Relaxed structures from a DFT study of an O vacancy holding one H in amorphous In-Ga-Mg oxide (In:Ga:Mg = 1:1:1)

They can include metastable forms and reference structures, such as a clean host or a free molecule. Learned potentials proposed many of the starting structures, and made any amorphous part.

A periodic cell (Ga22HIn22Mg22O87, charge +1), relaxed in HSE06:
154
Lattice="12.5103 0 0 0 12.5103 0 0 0 12.5103" pbc="T T T"
O 6.995 7.209 0.109
O 2.591 12.183 0.146
O 12.397 4.862 0.21
O 10.142 2.902 0.327
Ga 11.994 3.09 0.304
O 2.286 2.91 0.426
O 10.22 8.691 0.528
Ga 9.121 10.24 0.556
Mg 6.84 2.169 0.652
O 5.796 0.338 0.801
O 7.24 4.243 0.776
Mg 9.375 1.11 0.94
In 2.898 8.039 1.144
O 0.509 7.99 1.228
In 5.864 10.748 1.224
O 9.897 11.775 1.164
O 4.966 8.664 1.278
O 5.083 2.876 1.395
O 9.74 6.104 1.353
O 7.645 9.839 1.618
O 0 2.114 1.833
In 9.171 4.196 1.822
Mg 0.322 6.058 1.84
Mg 6.783 7.967 1.94
O 2.426 6.285 2.035
O 8.152 2.064 2.137
O 2.462 9.812 2.123
Mg 1.769 11.899 2.053
In 4.647 1.037 2.344
Mg 1.785 2.763 2.314
O 0.112 11.045 2.318
In 6.026 4.662 2.375
Mg 10.198 7.728 2.487
Ga 10.92 11.367 2.646
O 2.699 1.114 2.893
Mg 0.586 9.225 2.865
O 4.91 11.394 2.991
O 5.972 6.623 3.15
O 8.376 7.882 3.296
Ga 11.594 2.013 3.437
O 10.538 3.511 3.408
O 11.778 6.881 3.433
O 10.409 9.754 3.454
Ga 3.528 10.257 3.535
O 1.472 4.269 3.582
O 4.389 4.391 3.613
O 7.837 4.577 3.558
Ga 2.867 5.476 3.588
O 10.672 0.421 3.654
Ga 7.604 1.586 3.78
O 7.874 12.26 3.931
O 5.734 1.827 4.016
Ga 7.82 6.359 4.138
Mg 8.367 9.682 4.203
O 2.211 11.418 4.209
Mg 6.171 11.651 4.59
O 3.939 8.986 4.716
Ga 4.858 3.217 4.937
O 0.843 9.129 4.897
O 0.155 1.984 4.962
In 2.938 0.652 5.076
O 3.097 6.425 5.134
Ga 11.306 6.456 5.134
In 5.106 7.24 5.061
In 9.561 3.911 5.177
O 9.451 5.979 5.237
O 8.448 2.188 5.29
Mg 11.202 9.57 5.305
O 6.619 9.924 5.296
In 9.415 0.008 5.373
O 3.195 2.611 5.527
In 1.068 3.756 5.564
O 6.936 6.688 5.704
Ga 1.292 10.784 5.738
O 4.608 12.057 5.686
O 9.362 10.368 5.936
O 11.886 4.946 6.104
In 2.332 8.119 6.152
O 12.023 11.2 6.233
O 11.216 7.888 6.279
Mg 12.382 0.709 6.416
Mg 4.687 9.943 6.355
O 5.404 3.883 6.506
O 1.696 0.084 6.674
O 7.242 0.165 6.77
Mg 8.512 6.861 6.865
O 2.62 10.123 6.901
Mg 7.548 10.371 7.025
O 4.581 7.979 7.051
Ga 5.485 0.108 7.249
O 9.891 3.372 7.221
O 2.087 4.194 7.316
Mg 3.724 3.101 7.464
In 8.51 1.7 7.575
In 10.38 11.236 7.737
H 11.149 2.25 7.831
O 7.902 8.486 7.823
O 1.318 7.404 7.882
O 5.554 10.834 7.902
O 4.325 1.254 8.043
O 12.04 1.893 8.012
Ga 6.322 4.222 8.073
Ga 10.926 4.64 8.051
O 9.937 6.246 8.11
Ga 1.596 5.582 8.31
O 7.294 5.77 8.259
In 11.651 7.55 8.281
In 6.071 7.633 8.418
In 2.452 11.699 8.421
O 7.013 2.633 8.642
O 8.544 11.07 8.716
O 12.382 5.429 8.905
O 10.937 9.398 8.964
O 4.695 4.011 9.072
O 9.494 1.404 9.491
O 1.441 9.954 9.525
O 11.463 11.929 9.452
Mg 5.368 1.915 9.579
Ga 8.791 5.74 9.607
O 1.453 0.544 9.732
Ga 12.169 1.098 9.694
In 8.639 9.178 9.707
Ga 5.508 10.841 9.77
O 2.481 5.977 9.87
O 6.358 9.183 9.943
O 10.346 4.487 9.999
Mg 1.775 7.88 10.043
Ga 12.201 10.341 9.997
O 3.711 11.415 10.017
O 6.184 0.06 10.141
Ga 4.151 5.373 10.198
O 5.348 6.763 10.224
In 8.275 12.408 10.391
O 9.054 7.316 10.53
O 7.799 4.59 10.659
O 12.373 7.506 10.792
In 9.11 2.989 10.859
Mg 11.951 5.522 10.905
O 4.152 1.885 11.206
O 12.444 2.036 11.294
O 8.669 10.562 11.336
In 2.363 10.5 11.44
In 1.99 1.376 11.543
Mg 4.719 0.006 11.649
O 2.989 8.492 11.596
In 5.428 8.368 11.682
O 0.097 10.219 11.781
O 5.156 10.54 11.819
O 8.141 1.389 11.9
O 4.609 4.872 11.915
Mg 6.561 5.433 11.855
Ga 12.008 8.556 12.332
Ga 4.005 3.272 12.473
Mg 8.964 7.146 12.452

A periodic cell (Ga22HIn22Mg22O87, charge +1), relaxed in r2SCAN:
154
Lattice="12.5103 0 0 0 12.5103 0 0 0 12.5103" pbc="T T T"
O 7.003 7.193 0.116
O 2.632 12.13 0.19
O 12.455 4.813 0.281
O 10.158 2.833 0.395
Ga 11.996 3.057 0.359
O 2.314 2.958 0.459
O 10.217 8.658 0.509
Mg 6.83 2.173 0.647
Ga 9.123 10.203 0.552
O 7.238 4.224 0.693
O 5.811 0.349 0.797
Mg 9.365 1.077 0.976
O 0.542 7.967 1.145
In 2.888 8.075 1.07
In 5.912 10.761 1.234
O 9.892 11.747 1.182
O 4.977 8.712 1.262
O 5.095 2.878 1.41
O 9.758 6.068 1.366
O 7.687 9.844 1.708
In 9.15 4.163 1.841
Mg 0.391 6.032 1.836
O 0.042 2.031 1.864
Mg 6.764 7.95 1.938
O 2.485 6.31 1.967
O 8.148 2.09 2.125
O 2.427 9.781 2.138
Mg 1.763 11.842 2.088
Mg 1.802 2.782 2.316
In 5.993 4.698 2.294
In 4.663 1.04 2.364
O 0.114 10.956 2.366
Mg 10.179 7.717 2.467
Ga 10.913 11.278 2.631
O 2.702 1.13 2.905
Mg 0.486 9.067 2.921
O 4.909 11.401 2.982
O 5.906 6.631 3.133
O 8.343 7.82 3.26
Ga 11.613 1.96 3.448
O 10.544 3.442 3.375
O 11.876 7.052 3.389
O 10.403 9.668 3.429
O 1.458 4.355 3.46
O 7.743 4.523 3.51
Ga 2.894 5.537 3.535
Ga 3.555 10.214 3.491
O 4.357 4.394 3.566
O 10.77 0.307 3.757
Ga 7.613 1.744 3.805
O 7.8 12.385 3.856
O 5.74 1.88 4.052
Ga 7.827 6.285 4.125
Mg 8.31 9.651 4.09
O 2.258 11.42 4.175
Mg 6.151 11.701 4.562
O 3.921 8.972 4.712
Ga 4.828 3.27 4.913
H 11.84 11.915 4.88
O 0.135 2.044 5.006
O 0.805 9.113 4.994
In 2.917 0.674 5.076
O 9.49 5.979 5.121
O 3.079 6.4 5.14
Ga 11.339 6.549 5.069
In 5.117 7.234 5.058
O 8.654 2.189 5.274
In 9.93 3.94 5.291
O 6.576 9.953 5.262
In 9.284 12.484 5.331
Mg 11.05 9.596 5.394
O 3.152 2.651 5.496
In 1.141 3.853 5.459
O 6.966 6.675 5.697
Ga 1.337 10.797 5.665
O 12.034 11.438 5.722
O 4.601 12.093 5.682
O 11.894 4.928 5.803
O 9.26 10.43 5.767
In 2.333 8.111 6.194
O 11.083 7.873 6.322
Mg 4.695 9.966 6.319
O 5.364 3.87 6.513
Mg 12.443 1.036 6.65
O 1.642 0.098 6.698
O 7.23 0.329 6.732
Mg 8.627 6.842 6.813
O 2.632 10.162 6.88
O 4.561 7.995 7.043
Mg 7.625 10.294 6.971
Ga 5.483 0.128 7.247
O 9.732 3.517 7.326
O 2.084 4.234 7.271
In 8.294 1.997 7.506
Mg 3.662 3.097 7.452
O 7.965 8.468 7.773
O 1.274 7.392 7.904
O 5.579 10.856 7.87
O 4.26 1.236 8.03
In 10.106 12.202 7.995
Ga 6.176 4.313 8.103
O 12.081 2.259 8.209
O 9.91 6.097 8.175
Ga 1.572 5.572 8.316
O 7.192 5.815 8.255
Ga 11.136 3.956 8.442
In 11.542 7.404 8.35
In 6.089 7.677 8.389
In 2.506 11.732 8.413
O 6.867 2.75 8.742
O 8.497 11.111 8.708
O 12.362 5.321 8.87
O 10.908 9.318 9.035
O 4.555 4.048 9.077
O 9.275 1.317 9.364
O 11.605 12.075 9.429
Ga 8.702 5.83 9.507
O 1.401 9.997 9.461
Mg 5.261 1.93 9.593
In 8.77 9.209 9.635
O 1.618 0.639 9.749
Ga 12.381 1.255 9.714
Ga 5.503 10.819 9.745
O 2.404 5.977 9.918
O 6.391 9.184 9.887
Ga 12.141 10.359 9.9
Mg 1.738 7.908 9.982
O 3.712 11.353 10.044
O 6.086 0.095 10.096
O 10.692 4.088 10.244
Ga 4.09 5.423 10.234
O 5.355 6.758 10.221
In 8.114 12.374 10.446
O 8.999 7.338 10.521
O 7.973 4.637 10.657
O 12.375 7.428 10.772
In 9.141 2.932 10.913
Mg 12.096 5.424 10.945
O 4.17 1.88 11.261
O 8.651 10.548 11.344
O 0 1.943 11.43
In 2.259 10.508 11.41
O 2.998 8.527 11.521
In 2.037 1.36 11.658
In 5.473 8.388 11.658
O 0.038 10.214 11.713
Mg 4.706 12.479 11.661
Mg 6.591 5.44 11.784
O 5.313 10.557 11.789
O 8.142 1.367 11.918
O 4.633 4.892 11.922
Ga 11.999 8.524 12.273
Mg 8.979 7.088 12.434
Ga 4.025 3.299 12.491

A periodic cell (Ga22HIn22Mg22O87, charge +1), relaxed in HSE06:
154
Lattice="12.5103 0 0 0 12.5103 0 0 0 12.5103" pbc="T T T"
O 6.983 7.179 0.111
O 2.617 12.106 0.178
O 12.462 4.799 0.283
O 10.162 2.828 0.413
Ga 12.001 3.043 0.365
O 2.333 2.934 0.46
O 10.21 8.663 0.504
Ga 9.124 10.214 0.543
Mg 6.838 2.169 0.66
O 7.242 4.214 0.702
O 5.801 0.345 0.799
Mg 9.358 1.078 0.987
O 0.538 7.979 1.147
In 2.878 8.085 1.065
O 4.967 8.704 1.236
In 5.896 10.755 1.217
O 9.889 11.749 1.201
O 5.101 2.877 1.404
O 9.74 6.066 1.359
O 7.668 9.841 1.66
In 9.156 4.164 1.85
Mg 0.391 6.05 1.813
O 0.043 2.044 1.889
Mg 6.759 7.951 1.927
O 2.473 6.33 1.97
O 8.148 2.089 2.138
O 2.435 9.775 2.149
Mg 1.769 11.821 2.086
Mg 1.815 2.768 2.317
In 6.005 4.697 2.297
In 4.679 1.046 2.368
O 0.115 10.954 2.383
Mg 10.171 7.721 2.45
Ga 10.915 11.28 2.647
O 2.725 1.119 2.906
Mg 0.493 9.065 2.921
O 4.918 11.393 2.968
O 5.913 6.632 3.125
O 8.341 7.828 3.255
O 10.523 3.427 3.395
O 11.86 7.055 3.366
O 10.394 9.675 3.44
Ga 11.608 1.959 3.464
O 1.491 4.338 3.469
O 7.745 4.538 3.494
Ga 2.9 5.543 3.525
Ga 3.564 10.216 3.493
O 4.367 4.409 3.555
O 10.78 0.3 3.785
Ga 7.618 1.772 3.826
O 7.802 12.42 3.889
O 5.744 1.909 4.04
Ga 7.831 6.29 4.117
Mg 8.328 9.632 4.125
O 2.276 11.424 4.178
Mg 6.163 11.679 4.537
O 3.955 8.984 4.71
Ga 4.813 3.28 4.904
H 11.839 11.906 4.903
O 0.115 2.057 5.03
Ga 11.329 6.558 5.043
In 5.123 7.24 5.046
O 0.844 9.095 4.984
In 2.938 0.664 5.084
O 9.484 5.978 5.127
O 3.099 6.425 5.118
O 8.648 2.226 5.299
In 9.955 3.951 5.313
O 6.601 9.958 5.265
In 9.281 12.498 5.349
In 1.134 3.851 5.447
Mg 11.042 9.607 5.396
O 3.152 2.639 5.487
Ga 1.348 10.78 5.648
O 6.964 6.684 5.682
O 12.053 11.417 5.73
O 4.632 12.104 5.665
O 11.905 4.945 5.755
O 9.266 10.445 5.775
In 2.353 8.107 6.2
O 11.099 7.88 6.299
Mg 4.714 9.969 6.314
O 5.34 3.901 6.495
O 1.661 0.088 6.698
Mg 12.466 1.026 6.658
O 7.258 0.359 6.771
Mg 8.599 6.861 6.811
O 2.637 10.155 6.872
O 4.568 8.002 7.031
Mg 7.634 10.309 6.978
Ga 5.502 0.139 7.233
O 9.782 3.508 7.342
O 2.063 4.228 7.258
Mg 3.655 3.105 7.438
In 8.293 2.039 7.519
O 7.942 8.482 7.779
O 1.27 7.374 7.893
O 5.591 10.87 7.86
O 4.293 1.263 8.004
In 10.094 12.236 8.007
Ga 6.138 4.333 8.087
O 12.11 2.207 8.243
O 9.864 6.146 8.183
Ga 1.551 5.56 8.314
O 7.144 5.838 8.271
In 11.529 7.386 8.31
In 6.068 7.706 8.395
In 2.478 11.689 8.412
Ga 11.171 3.875 8.488
O 6.858 2.792 8.734
O 8.512 11.119 8.714
O 12.332 5.313 8.849
O 10.907 9.274 9.044
O 4.53 4.07 9.06
O 9.255 1.332 9.369
O 1.386 9.986 9.449
O 11.584 12.051 9.434
Ga 8.655 5.88 9.5
Mg 5.263 1.933 9.578
In 8.772 9.223 9.627
Ga 5.5 10.826 9.732
O 1.616 0.578 9.78
Ga 12.391 1.203 9.75
O 2.371 5.952 9.923
O 6.382 9.197 9.89
Ga 12.126 10.335 9.891
Mg 1.71 7.885 10.003
O 3.708 11.333 10.018
O 6.09 0.094 10.099
Ga 4.072 5.432 10.23
O 5.291 6.8 10.206
O 10.753 4.015 10.28
In 8.112 12.385 10.447
O 8.943 7.37 10.531
O 8.016 4.659 10.671
O 12.365 7.406 10.794
In 9.149 2.943 10.938
Mg 12.103 5.413 10.949
O 4.167 1.871 11.247
O 8.673 10.573 11.333
In 2.25 10.505 11.386
O 0.017 1.903 11.458
O 2.956 8.533 11.529
In 2.05 1.341 11.667
In 5.479 8.389 11.653
O 0.036 10.195 11.695
Mg 4.714 12.477 11.653
Mg 6.603 5.417 11.798
O 5.299 10.556 11.783
O 8.149 1.376 11.92
O 4.647 4.869 11.892
Ga 11.994 8.518 12.275
Mg 8.961 7.093 12.435
Ga 4.037 3.285 12.48

A periodic cell (Ga22HIn22Mg22O87, charge +1), relaxed in r2SCAN:
154
Lattice="12.5103 0 0 0 12.5103 0 0 0 12.5103" pbc="T T T"
O 7.031 7.212 0.099
O 12.425 4.88 0.228
O 2.614 12.164 0.183
Ga 12.022 3.111 0.327
O 10.174 2.865 0.381
O 2.324 2.987 0.453
O 10.218 8.671 0.508
Ga 9.102 10.202 0.561
Mg 6.833 2.151 0.653
O 7.261 4.228 0.693
O 5.8 0.336 0.804
Mg 9.404 1.083 1.011
O 0.539 8 1.114
In 2.898 8.078 1.095
O 9.905 11.741 1.103
O 4.975 8.679 1.247
In 5.857 10.746 1.262
O 5.107 2.88 1.42
O 9.769 6.093 1.363
O 7.656 9.854 1.687
O 0.058 2.096 1.818
Mg 0.353 6.081 1.821
In 9.162 4.191 1.86
Mg 6.779 7.962 1.932
O 2.44 6.331 2.022
O 8.147 2.082 2.119
O 2.456 9.813 2.149
Mg 1.748 11.874 2.086
Mg 1.822 2.794 2.317
In 6.017 4.699 2.312
O 0.104 10.96 2.27
In 4.651 1.032 2.369
Mg 10.173 7.744 2.48
Ga 10.926 11.337 2.591
O 2.687 1.123 2.891
Mg 0.551 9.127 2.871
O 4.899 11.417 3.029
O 5.92 6.646 3.133
O 8.347 7.877 3.274
Ga 11.632 2.023 3.413
O 10.575 3.521 3.376
O 11.85 7.05 3.404
O 10.356 9.767 3.433
O 10.662 0.445 3.517
O 1.473 4.315 3.518
O 7.78 4.583 3.511
O 4.388 4.393 3.596
Ga 2.887 5.511 3.568
Ga 3.503 10.286 3.568
Ga 7.632 1.628 3.775
O 7.889 12.279 3.892
O 5.756 1.803 4.051
Ga 7.82 6.345 4.133
Mg 8.3 9.734 4.107
O 2.149 11.439 4.217
O 3.889 8.988 4.728
Mg 6.178 11.769 4.662
Ga 4.876 3.229 4.92
O 0.783 9.164 4.93
O 0.15 1.989 4.972
In 2.852 0.686 5.081
O 9.481 6.019 5.144
O 3.071 6.42 5.147
Ga 11.341 6.516 5.093
In 5.098 7.252 5.058
O 8.574 2.229 5.221
In 9.494 0.023 5.282
In 9.812 3.955 5.264
Mg 11.17 9.567 5.288
O 6.569 9.966 5.274
O 3.191 2.645 5.507
In 1.115 3.793 5.513
O 6.944 6.697 5.707
O 4.528 12.075 5.701
Ga 1.221 10.837 5.765
O 11.86 4.887 5.867
O 9.325 10.392 5.901
In 2.29 8.141 6.155
O 11.948 11.284 6.191
O 11.175 7.892 6.311
Mg 4.66 9.963 6.338
O 5.427 3.829 6.517
O 7.15 0.194 6.647
Mg 12.305 0.918 6.59
O 1.61 0.157 6.72
Mg 8.597 6.812 6.843
O 2.59 10.168 6.892
Mg 7.528 10.355 6.989
O 4.563 7.995 7.054
Ga 5.434 0.125 7.252
O 9.64 3.51 7.307
O 2.125 4.238 7.279
In 8.438 1.741 7.408
Mg 3.719 3.11 7.455
In 10.346 11.208 7.678
O 7.952 8.472 7.777
O 1.271 7.405 7.901
O 5.531 10.849 7.893
O 4.235 1.222 8.073
O 12.015 2.318 8.128
Ga 6.351 4.194 8.083
O 9.988 6.112 8.121
O 7.295 5.757 8.228
Ga 11.088 4.072 8.314
Ga 1.593 5.579 8.313
In 11.578 7.46 8.34
In 6.102 7.596 8.364
In 2.535 11.775 8.393
O 6.983 2.566 8.64
O 8.514 11.102 8.708
O 12.404 5.29 8.91
O 10.917 9.477 8.948
O 4.701 3.992 9.084
O 11.521 12.181 9.323
H 10.181 0.832 9.378
O 9.35 1.343 9.462
Ga 8.847 5.7 9.526
O 1.391 10.053 9.477
Ga 12.446 1.339 9.6
Mg 5.32 1.925 9.589
In 8.656 9.148 9.673
O 1.618 0.64 9.752
Ga 5.483 10.806 9.761
O 2.495 6.009 9.864
O 6.372 9.162 9.88
Ga 12.161 10.504 9.924
Mg 1.767 7.932 9.959
O 6.111 0.071 10.114
O 10.447 4.319 10.126
O 3.707 11.38 10.052
Ga 4.157 5.381 10.192
O 5.405 6.733 10.219
O 9.094 7.273 10.5
In 8.129 12.324 10.453
O 7.83 4.582 10.585
O 12.349 7.505 10.702
Mg 12.023 5.491 10.906
In 9.095 3.003 10.999
O 4.186 1.888 11.257
O 0.009 2.079 11.321
O 8.629 10.495 11.337
In 2.273 10.526 11.42
O 2.981 8.537 11.533
In 2.03 1.399 11.647
In 5.462 8.374 11.654
O 0.007 10.281 11.719
Mg 4.705 12.487 11.662
Mg 6.585 5.456 11.783
O 5.284 10.544 11.798
O 8.161 1.349 11.914
O 4.632 4.904 11.922
Ga 11.989 8.576 12.252
Mg 8.999 7.107 12.429
Ga 4.046 3.304 12.49

A periodic cell (Ga22HIn22Mg22O87, charge +1), relaxed in HSE06:
154
Lattice="12.5103 0 0 0 12.5103 0 0 0 12.5103" pbc="T T T"
O 6.992 7.186 0.101
O 12.454 4.853 0.236
O 2.611 12.122 0.182
Ga 12.03 3.087 0.336
O 10.184 2.853 0.437
O 2.348 2.955 0.452
O 10.208 8.669 0.498
Ga 9.106 10.211 0.544
Mg 6.846 2.15 0.666
O 7.26 4.208 0.682
O 5.799 0.335 0.803
Mg 9.393 1.081 1.04
O 0.542 7.999 1.105
In 2.886 8.093 1.082
O 9.897 11.739 1.134
O 4.96 8.686 1.223
In 5.851 10.745 1.241
O 5.111 2.877 1.408
O 9.742 6.085 1.357
O 7.639 9.839 1.623
Mg 0.371 6.086 1.793
O 0.068 2.103 1.851
In 9.164 4.187 1.881
Mg 6.766 7.966 1.924
O 2.444 6.349 2.005
O 8.141 2.086 2.143
Mg 1.749 11.844 2.089
O 2.452 9.798 2.165
Mg 1.84 2.777 2.314
In 6.014 4.708 2.287
O 0.1 10.947 2.3
In 4.672 1.037 2.371
Mg 10.16 7.746 2.453
Ga 10.922 11.332 2.616
O 2.713 1.104 2.891
Mg 0.542 9.106 2.876
O 4.911 11.408 3.009
O 5.909 6.65 3.116
O 8.342 7.875 3.268
Ga 11.627 2.018 3.429
O 10.546 3.495 3.408
O 11.845 7.078 3.361
O 1.505 4.309 3.501
O 7.751 4.595 3.471
Ga 2.895 5.524 3.542
O 10.35 9.764 3.457
O 10.675 0.433 3.55
O 4.388 4.407 3.566
Ga 3.515 10.281 3.56
Ga 7.637 1.704 3.824
O 7.893 12.364 3.943
O 5.751 1.843 4.042
Ga 7.825 6.332 4.117
Mg 8.338 9.679 4.18
O 2.169 11.432 4.223
Mg 6.194 11.753 4.62
O 3.927 8.999 4.719
Ga 4.845 3.247 4.897
O 0.804 9.142 4.94
O 0.123 2.01 5.004
Ga 11.334 6.539 5.04
In 5.105 7.251 5.037
In 2.879 0.669 5.084
O 9.479 6.006 5.132
O 3.087 6.443 5.114
In 9.491 0.044 5.312
O 8.546 2.333 5.279
In 9.907 3.968 5.328
Mg 11.185 9.575 5.301
O 6.606 9.986 5.276
O 3.177 2.633 5.486
In 1.119 3.797 5.477
O 6.953 6.722 5.679
O 4.567 12.085 5.678
O 11.899 4.928 5.765
Ga 1.239 10.818 5.756
O 9.341 10.395 5.917
In 2.32 8.136 6.16
O 11.982 11.259 6.221
O 11.142 7.882 6.285
Mg 4.683 9.971 6.321
O 5.368 3.878 6.489
Mg 12.335 0.896 6.599
O 1.641 0.138 6.717
O 7.18 0.237 6.713
Mg 8.596 6.888 6.804
O 2.609 10.159 6.884
O 4.556 8.002 7.028
Mg 7.536 10.397 6.998
Ga 5.446 0.134 7.24
O 2.092 4.233 7.257
In 8.411 1.82 7.42
Mg 3.688 3.111 7.435
O 9.751 3.491 7.355
In 10.358 11.209 7.676
O 7.91 8.503 7.777
O 1.262 7.392 7.881
O 5.543 10.859 7.881
O 4.26 1.249 8.044
Ga 6.266 4.234 8.051
O 12.085 2.214 8.195
O 7.189 5.803 8.236
O 9.892 6.198 8.164
Ga 1.559 5.571 8.293
In 11.555 7.428 8.299
In 6.059 7.657 8.366
In 2.51 11.724 8.394
Ga 11.162 3.886 8.459
O 6.962 2.652 8.64
O 8.533 11.12 8.707
O 12.35 5.303 8.847
O 10.916 9.447 8.921
O 4.646 4.017 9.065
H 10.146 0.873 9.319
O 9.318 1.365 9.443
O 11.491 12.128 9.36
Ga 8.694 5.856 9.478
O 1.382 10.026 9.467
Mg 5.311 1.934 9.569
Ga 12.446 1.229 9.682
In 8.644 9.197 9.66
Ga 5.487 10.82 9.749
O 1.616 0.537 9.807
O 2.433 5.975 9.869
O 6.365 9.179 9.886
Ga 12.148 10.45 9.917
Mg 1.731 7.909 9.973
O 3.711 11.357 10.026
O 6.122 0.079 10.107
O 10.678 4.096 10.246
Ga 4.119 5.399 10.187
O 5.33 6.779 10.198
In 8.137 12.354 10.447
O 8.993 7.354 10.519
O 7.96 4.661 10.628
O 12.331 7.473 10.712
Mg 12.07 5.455 10.908
In 9.137 3.031 11.049
O 4.184 1.871 11.241
O 8.655 10.542 11.324
O 0.033 1.974 11.392
In 2.267 10.523 11.391
O 2.949 8.541 11.532
In 2.052 1.359 11.672
In 5.463 8.377 11.652
O 0.009 10.244 11.702
Mg 4.726 12.485 11.652
Mg 6.594 5.43 11.789
O 5.284 10.549 11.787
O 8.181 1.374 11.913
O 4.646 4.875 11.883
Ga 11.982 8.553 12.251
Mg 8.965 7.101 12.433
Ga 4.058 3.285 12.474
